{"formula": "RbMgBiBr6", "sg": "P312", "case": "on the lattice of CsMgBiBr6", "xc": "DFT (LDA)", "calculated energy band gap [eV]": 3.36}